Calculated properties

Task: estimate the DFT (r2SCAN) result for GaAl3P2As2 (space group Amm2, no. 38) (at 6 GPa) (remark: without LO-TO splitting).
Answer: highest optical phonon frequency at Γ 462 cm-1

Task: estimate the r²SCAN+D3(BJ) result for stannic selenide (SnSe2) (space group R3m, no. 160) (remark: without LO-TO splitting).
Answer: highest optical phonon frequency at Γ 227 cm-1

Task: estimate the DFT (r2SCAN) result for CdHg3Se2Te2 (space group Cmm2) (remark: without LO-TO splitting).
Answer: highest optical phonon frequency at Γ 169 cm-1

Task: estimate the DFT (PBEsol) result for HgPb3Se3Te (space group R3m, no. 160) (at 2 GPa) (remark: without LO-TO splitting).
Answer: highest optical phonon frequency at Γ 149 cm-1

Task: estimate the SevenNet-l3i5 (machine-learned potential) result for Cs2PbF2Cl2 (space group I4/mmm, no. 139) (remark: without LO-TO splitting).
Answer: highest optical phonon frequency at Γ 185 cm-1

Q: What does DFT (PBEsol) give for In4NSb3 (space group R3m, no. 160) (remark: without LO-TO splitting)?
A: The highest optical phonon frequency at Γ is 492 cm-1.

Q: What does SG4 give for NbCu3 (space group P4/mmm, no. 123) (remark: without LO-TO splitting)?
A: The highest optical phonon frequency at Γ is 256 cm-1.

Q: What does MACE-MPA-0 (machine-learned potential) give for Si2CGe (space group Fmm2, no. 42) (-1.6% uniaxial strain along [001]) (remark: without LO-TO splitting)?
A: The highest optical phonon frequency at Γ is 479 cm-1.

Task: estimate the SevenNet-0 (machine-learned potential) result for BaLuB2O6 (space group R-3, no. 148) (remark: without LO-TO splitting).
Answer: highest optical phonon frequency at Γ 1068 cm-1

Q: What does DFT (r2SCAN) give for Sr2GeO4 (space group Ama2) (remark: without LO-TO splitting)?
A: The highest optical phonon frequency at Γ is 748 cm-1.

Q: What does GFN1-xTB (tight binding) give for WMoS4 (space group R3m, no. 160) (remark: doubtful: it relaxed to a cell whose proportions differ from the given one's by over 8%; without LO-TO splitting)?
A: The highest optical phonon frequency at Γ is 443 cm-1.

Q: What does DFT (r2SCAN) give for Sn2F3Br (space group Cmcm, no. 63) (remark: without LO-TO splitting)?
A: The highest optical phonon frequency at Γ is 418 cm-1.

Q: What does DFT (PBEsol) give for WMoSiGe3 (space group Amm2, no. 38) (remark: without LO-TO splitting)?
A: The highest optical phonon frequency at Γ is 344 cm-1.

Q: What does MACE-MPA-0 (machine-learned potential) give for Mg2WAu3 (space group P4/mmm, no. 123) (remark: without LO-TO splitting)?
A: The highest optical phonon frequency at Γ is 255 cm-1.

Task: estimate the HSE12s result for VNi (space group P2_1/m, no. 11) (+1.6% uniaxial strain along [010]) (remark: without LO-TO splitting).
Answer: highest optical phonon frequency at Γ 293 cm-1

Task: estimate the DFT (r2SCAN) result for MgZn3Sn4As8 (space group P1, no. 1) (remark: without LO-TO splitting).
Answer: highest optical phonon frequency at Γ 305 cm-1